Simulation summary

r2SCAN run on Ge2SSn2Te3 [Pm, monoclinic], neutral v_Sn defect (2-fold site), 32-atom cell, μ_i = μ_i(pure element) (remark: doubtful: it includes the strain energy of another functional's geometry) finished: ΔE_f = 1.5 eV
MACE-MPA-0 (machine-learned potential) run on Mo2NbSi6 [C222, orthorhombic], neutral v_Si defect (next to 4 Mo, 1 Nb and 5 Si), 36-atom cell, μ_i = μ_i(pure element) finished: ΔE_f = 1.5 eV
PBEsol run on Ag6GaZn [P4/mmm, tetragonal], neutral v_Zn defect, 32-atom cell, μ_i = μ_i(pure element) finished: ΔE_f = 1.0 eV
WC run on Ag2AlInPd2Zr2 [P-4m2, tetragonal], neutral In_Pd defect, 32-atom cell, μ_i = μ_i(pure element) (remark: doubtful: it includes the strain energy of another functional's geometry) finished: ΔE_f = 1.6 eV
PET-MAD-S 1.6 (machine-learned potential) run on As2Sb2TiZr3 [P3m1, trigonal], neutral Ti_Sb defect (next to 3 Ti and 3 Zr), 32-atom cell, μ_i = μ_i(pure element) finished: ΔE_f = 3.3 eV
LDA run on HgSeTe2Zn2 [P1, triclinic], neutral v_Te defect (site 1 of 4), 24-atom cell, μ_i = μ_i(pure element) finished: ΔE_f = 1.9 eV
rev-vdW-DF2 run on Hf3Sn2Se5Te5 [P1], neutral Te interstitial, 30-atom cell, from the pure elements (remark: doubtful: it includes the strain energy of another functional's geometry) finished: ΔE_f = 1.0 eV
LDA run on zinc-blende GaN [F-43m], neutral N vacancy, 32-atom cell, Ga-rich (remark: doubtful: it includes the strain energy of another functional's geometry) finished: ΔE_f = 2.8 eV
PBEsol run on Au2Ga2Sb [P63/mmc, hexagonal], neutral Sb_Au defect, 30-atom cell, μ_i = μ_i(pure element) finished: ΔE_f = 0.9 eV
SevenNet-0 (machine-learned potential) run on BiLa2Pd4Sb3 [P-4m2, tetragonal], neutral Sb_i defect, 30-atom cell, μ_i = μ_i(pure element) (remark: doubtful) finished: ΔE_f = 1.1 eV
PBEsol run on In3Ga2Al2P7 [R3m], neutral Ga vacancy (site 1 of 2), 42-atom cell, from the pure elements (remark: doubtful) finished: ΔE_f = 3.1 eV
LDA run on La2NiO6Zn [C2/m, monoclinic], neutral v_La defect, 40-atom cell, μ_i = μ_i(pure element) (remark: doubtful: it includes the strain energy of another functional's geometry) finished: ΔE_f = 13.0 eV
r²SCAN+D3(BJ) run on Ca2PbI6 [P-31m], neutral O interstitial, 27-atom cell, from the pure elements finished: ΔE_f = -0.4 eV
TM run on AuCa3Pd2 [Cmmm, orthorhombic], neutral v_Au defect, 24-atom cell, μ_i = μ_i(pure element) (remark: doubtful: it includes the strain energy of another functional's geometry) finished: ΔE_f = 1.3 eV
MACE-MPA-0 (machine-learned potential) run on C4TaTi3 [Cmmm, orthorhombic], neutral C_i defect, 32-atom cell, μ_i = μ_i(pure element) finished: ΔE_f = 3.8 eV
PET-MAD-S 1.6 (machine-learned potential) run on Ag3Au8In2 [Cmmm, orthorhombic], neutral Au_Ag defect (12-fold site), 26-atom cell, μ_i = μ_i(pure element) finished: ΔE_f = 0.1 eV